CaAu₂In (space group No. 123) by PBEsol → resistivity times mean free path, ρλ (mean over directions) 10.32 10⁻¹⁶ Ω m², resistivity times mean free path, ρλ (in the basal plane) 11.74 10⁻¹⁶ Ω m², resistivity times mean free path, ρλ (along c) 8.308 10⁻¹⁶ Ω m², Poisson's ratio (Hill average) 0.357, longitudinal speed of sound in a polycrystal 3.127 km/s, transverse speed of sound in a polycrystal 1.476 km/s
ZrAuZn (space group No. 107) by r2SCAN → resistivity times mean free path, ρλ (mean over directions) 9.534 10⁻¹⁶ Ω m², resistivity times mean free path, ρλ (in the basal plane) 8.748 10⁻¹⁶ Ω m², resistivity times mean free path, ρλ (along c) 11.62 10⁻¹⁶ Ω m², Poisson's ratio (Hill average) 0.377
WZn₂Ga (space group No. 123) by PBEsol → resistivity times mean free path, ρλ (mean over directions) 10.89 10⁻¹⁶ Ω m², resistivity times mean free path, ρλ (in the basal plane) 9.865 10⁻¹⁶ Ω m², resistivity times mean free path, ρλ (along c) 13.74 10⁻¹⁶ Ω m², Poisson's ratio (Hill average) 0.347
TiLi₂ (space group No. 191) by PBEsol → resistivity times mean free path, ρλ (mean over directions) 9.652 10⁻¹⁶ Ω m², resistivity times mean free path, ρλ (in the basal plane) 14.67 10⁻¹⁶ Ω m², resistivity times mean free path, ρλ (along c) 5.732 10⁻¹⁶ Ω m², Poisson's ratio (Hill average) 0.284, longitudinal speed of sound in a polycrystal 5.483 km/s, transverse speed of sound in a polycrystal 3.009 km/s
LaMoN₂ (space group No. 123) by PBEsol → resistivity times mean free path, ρλ (mean over directions) 11.93 10⁻¹⁶ Ω m², resistivity times mean free path, ρλ (in the basal plane) 9.225 10⁻¹⁶ Ω m², resistivity times mean free path, ρλ (along c) 28.75 10⁻¹⁶ Ω m², Poisson's ratio (Hill average) 0.243, longitudinal speed of sound in a polycrystal 6.775 km/s, transverse speed of sound in a polycrystal 3.945 km/s
Au₃Zn (space group No. 123) by PBEsol → resistivity times mean free path, ρλ (mean over directions) 8.680 10⁻¹⁶ Ω m², resistivity times mean free path, ρλ (in the basal plane) 8.479 10⁻¹⁶ Ω m², resistivity times mean free path, ρλ (along c) 9.112 10⁻¹⁶ Ω m², Poisson's ratio (Hill average) 0.433, longitudinal speed of sound in a polycrystal 3.352 km/s, transverse speed of sound in a polycrystal 1.155 km/s
Pt₂CuZn (space group No. 139) by PBEsol → resistivity times mean free path, ρλ (mean over directions) 8.891 10⁻¹⁶ Ω m², resistivity times mean free path, ρλ (in the basal plane) 9.140 10⁻¹⁶ Ω m², resistivity times mean free path, ρλ (along c) 8.430 10⁻¹⁶ Ω m², Poisson's ratio (Hill average) 0.355, longitudinal speed of sound in a polycrystal 4.389 km/s, transverse speed of sound in a polycrystal 2.080 km/s
MgTaN2 (space group R-3m) by PBEsol → resistivity times mean free path, ρλ (mean over directions) 11.02 10⁻¹⁶ Ω m², resistivity times mean free path, ρλ (in the basal plane) 8.148 10⁻¹⁶ Ω m², resistivity times mean free path, ρλ (along c) 37.24 10⁻¹⁶ Ω m², Poisson's ratio (Hill average) 0.217, longitudinal speed of sound in a polycrystal 6.883 km/s, transverse speed of sound in a polycrystal 4.136 km/s